Calculated properties

H-terminated Si0.5Ge0.5(100)-(2×1) (one H per dimer atom), band of the Mo-Cl stretch of Cl bonded to Mo (mixed with the skeletal bend at Mo bonded to Cl, two O and Si; one mode per cell) at the reacting site after the step Si-H* + MoO2Cl2 → Si-MoO2Cl* + HCl, 1.2 nm² cell by rev-vdW-DF2 (remark: not checked against measurements; one random arrangement of the alloy; the product may have lower forms) → infrared intensity per cell for polarization perpendicular to the surface 7.6 km/mol
polar dissociation of an isolated AlCl3(C2H4) molecule to AlCl3⁻ and C2H4⁺ by electron impact by PBE0-D3(BJ)//ωB97X-D3(BJ) (remark: not checked against measurements) → thermochemical threshold at 0 K 9.37 eV
TlMgY (P-62m, hexagonal), r2SCAN structure by LAK → ρλ along the a axis at constant λ 170 ×10⁻¹⁶ Ω m², ρλ along the c axis at constant λ 58.8 ×10⁻¹⁶ Ω m², ρ0λ from the directionally averaged conductivity in the constant-mean-free-path approximation 104 ×10⁻¹⁶ Ω m²
unsupported 8-cation-layer Hf0.5Zr0.5O2 (112) slab cleaved from the tetragonal P42/nmc phase, indexed on a 3.6 × 3.6 × 5.2 Å cell, Hf and Zr in alternate planes, 2×1 cell, bare by r2SCAN on r2SCAN+rVV10 geometries (remark: not checked against measurements) → bulk energy of the parent phase with respect to monoclinic P21/c bulk 114.1 meV per cation